First-principles data

According to r2SCAN with independent particles and G0W0's gap, In3PO4 (space group P1) has an electronic permittivity by independent particles of 8.67.